DFT results

| Crystal | Symmetry | Functional | Result |
|---|---|---|---|
| Ca3Ni7Pd2 | R-3m | DFT (r2SCAN) | first-neighbor distance r(Ni–Ni) 2.48 Å; shortest Ni–Pd distance 2.55 Å; shortest Ca–Ni distance 2.86 Å; shortest Ca–Pd distance 2.89 Å |
| AgNbO3 | R3c | DFT (r2SCAN) | shortest Nb–O distance 1.89 Å; shortest Ag–O distance 2.42 Å |
| LaFeAl | C2/m | DFT (r2SCAN) | first-neighbor distance r(Fe–Fe) 2.46 Å; shortest Fe–Al distance 2.52 Å; shortest La–Fe distance 2.78 Å |
| BaPuCl5 | C2/c | r²SCAN+U | shortest Pu–Cl distance 2.67 Å; shortest Ba–Cl distance 3.02 Å |
| BeP2O6 | P21/c | DFT (r2SCAN) | shortest P–O distance 1.48 Å; shortest Be–O distance 1.61 Å |
| Sc6Mg5Ga | Cmmm | DFT (r2SCAN) | shortest Sc–Ga distance 2.96 Å; shortest Sc–Mg distance 3.02 Å |
| HfNb2B6 | P6/mmm | DFT (r2SCAN) | first-neighbor distance r(B–B) 1.79 Å; shortest Nb–B distance 2.46 Å; shortest Hf–B distance 2.47 Å |
| Sr5Rh2Ag2 | Cmce | DFT (r2SCAN) | first-neighbor distance r(Rh–Rh) 2.61 Å; shortest Sr–Rh distance 3.14 Å; shortest Sr–Ag distance 3.31 Å |
| In2TaCl6 | I4/mmm | r²SCAN+rVV10 | shortest Ta–Cl distance 2.36 Å; shortest In–Cl distance 3.42 Å |
| La3Co7B2 | C2/m | DFT (r2SCAN) | shortest Co–B distance 2.04 Å; first-neighbor distance r(Co–Co) 2.48 Å; shortest La–Co distance 2.91 Å |
| BaInSn2Br8 | P2/m | r²SCAN+rVV10 | shortest In–Br distance 2.87 Å; shortest Sn–Br distance 2.93 Å; shortest Ba–Br distance 3.18 Å |
| EuBiW2O9 | Pnma | DFT (r2SCAN) | shortest W–O distance 1.77 Å; shortest Bi–O distance 2.22 Å; shortest Eu–O distance 2.30 Å |
| Mg30CrTiO32 | P4/mmm | r²SCAN+U | shortest Mg–O distance 1.99 Å; shortest Cr–O distance 2.10 Å; shortest Ti–O distance 2.17 Å |
| FeScO2Cl2 | Pmm2 | r²SCAN+U+rVV10 | shortest Fe–O distance 2.01 Å; shortest Sc–O distance 2.03 Å; shortest Fe–Cl distance 2.39 Å; shortest Sc–Cl distance 2.49 Å |
| FeCuZn3 | P21/m | DFT (r2SCAN) | first-neighbor distance r(Fe–Fe) 2.50 Å; shortest Fe–Zn distance 2.55 Å; shortest Cu–Zn distance 2.58 Å; first-neighbor distance r(Zn–Zn) 2.58 Å |
| V2O2(OH)3 | Cm | r²SCAN+U+rVV10 | shortest O–H distance 0.99 Å; shortest V–O distance 1.68 Å |